First-principles data

r2SCAN+U gives W4O24P5 (No. 9) a mean Bader charge (W) of 3.16 e, a mean Bader charge (P) of 3.92 e and a mean Bader charge (O) of -1.34 e.
DFT (r2SCAN) gives BaLaIn2Sn2 (P-3m1) a mean Bader charge (Ba) of 1.22 e, a mean Bader charge (La) of 1.43 e, a mean Bader charge (In) of -0.40 e and a mean Bader charge (Sn) of -0.92 e.
DFT (r2SCAN) predicts that SnMg4Ba2Ge3 (No. 115) has a mean Bader charge (Ba) of 1.20 e, a mean Bader charge (Mg) of 1.48 e, a mean Bader charge (Sn) of -1.46 e and a mean Bader charge (Ge) of -2.28 e.
DFT (r2SCAN) gives RhCoYSi2 (No. 119) a mean Bader charge (Y) of 1.75 e, a mean Bader charge (Co) of -0.41 e, a mean Bader charge (Rh) of -1.41 e and a mean Bader charge (Si) of 0.04 e.
DFT (r2SCAN) predicts that RhNb8Si2Sb4 (No. 121) has a mean Bader charge (Nb) of 0.76 e, a mean Bader charge (Rh) of -0.65 e, a mean Bader charge (Si) of -1.11 e and a mean Bader charge (Sb) of -0.80 e.
DFT (r2SCAN) predicts that CaNa4P6O18 (No. 15) has a mean Bader charge (Na) of 0.91 e, a mean Bader charge (Ca) of 1.69 e, a mean Bader charge (P) of 3.86 e and a mean Bader charge (O) of -1.58 e.
DFT (r2SCAN) gives Ga3CoCa3Ge2 (No. 189) a mean Bader charge (Ca) of 1.33 e, a mean Bader charge (Co) of -0.55 e, a mean Bader charge (Ga) of -0.26 e and a mean Bader charge (Ge) of -1.32 e.
r2SCAN+rVV10 gives chalcopyrite CdGeAs2 (No. 122) a mean Bader charge (Cd) of 0.55 e, a mean Bader charge (Ge) of 0.54 e and a mean Bader charge (As) of -0.55 e.
DFT (r2SCAN) predicts that Al3Hf5 (No. 193) has a mean Bader charge (Hf) of 0.85 e and a mean Bader charge (Al) of -1.41 e.
r2SCAN+rVV10 gives CH4FMgNa3O7P2 (No. 11) a mean Bader charge (Na) of 0.89 e, a mean Bader charge (Mg) of 1.78 e, a mean Bader charge (H) of 0.33 e, a mean Bader charge (C) of -1.31 e, a mean Bader charge (P) of 3.68 e and a mean Bader charge (O) of -1.56 e.
DFT (r2SCAN) gives Rh3Sc2Y (No. 123) a mean Bader charge (Y) of 1.58 e, a mean Bader charge (Sc) of 1.58 e and a mean Bader charge (Rh) of -1.58 e.
r2SCAN+rVV10 gives C2H2Cl2Cu2N3 (Pnna) a mean Bader charge (Cu) of 0.87 e, a mean Bader charge (C) of 1.08 e, a mean Bader charge (N) of -0.99 e, a mean Bader charge (H) of 0.15 e and a mean Bader charge (Cl) of -0.62 e.
DFT (r2SCAN) gives PdRuZrSc (No. 216) a mean Bader charge (Sc) of 1.55 e, a mean Bader charge (Zr) of 1.55 e, a mean Bader charge (Ru) of -1.70 e and a mean Bader charge (Pd) of -1.40 e.
DFT (r2SCAN) gives IrMn2Ge (No. 123) a mean Bader charge (Mn) of 0.71 e, a mean Bader charge (Ir) of -1.25 e and a mean Bader charge (Ge) of -0.17 e.
DFT (r2SCAN) predicts that Ag2CoSn3Se8 (R-3m) has a mean Bader charge (Ag) of 0.34 e, a mean Bader charge (Co) of 0.68 e, a mean Bader charge (Sn) of 1.33 e and a mean Bader charge (Se) of -0.67 e.
r2SCAN+rVV10 predicts that TmSrNaCl6 (No. 163) has a mean Bader charge (Na) of 0.90 e, a mean Bader charge (Sr) of 1.63 e, a mean Bader charge (Tm) of 2.13 e and a mean Bader charge (Cl) of -0.78 e.
DFT (r2SCAN) gives Fe11CrLa (No. 44) a mean Bader charge (La) of 1.36 e, a mean Bader charge (Cr) of 0.52 e and a mean Bader charge (Fe) of -0.17 e.
DFT (r2SCAN) gives AlZr3Mg (No. 63) a mean Bader charge (Mg) of 1.32 e, a mean Bader charge (Zr) of 0.03 e and a mean Bader charge (Al) of -1.41 e.
DFT (r2SCAN) predicts that IrLa2 (No. 62) has a mean Bader charge (La) of 1.10 e and a mean Bader charge (Ir) of -2.20 e.
DFT (r2SCAN) gives Au5Ge (C2) a mean Bader charge (Au) of -0.10 e and a mean Bader charge (Ge) of 0.52 e.
r2SCAN+rVV10 gives AgAlTeSe (I212121) a mean Bader charge (Ag) of 0.25 e, a mean Bader charge (Al) of 2.12 e, a mean Bader charge (Te) of -1.08 e and a mean Bader charge (Se) of -1.29 e.
DFT (r2SCAN) predicts that Cs2CuF5 (P4/mmm) has a mean Bader charge (Cs) of 0.93 e, a mean Bader charge (Cu) of 1.73 e and a mean Bader charge (F) of -0.72 e.
DFT (r2SCAN) gives Sn2In3Mg3 (No. 47) a mean Bader charge (Mg) of 1.44 e, a mean Bader charge (In) of -0.62 e and a mean Bader charge (Sn) of -1.22 e.
DFT (r2SCAN) predicts that Zn5Cu (No. 51) has a mean Bader charge (Cu) of -0.16 e and a mean Bader charge (Zn) of 0.03 e.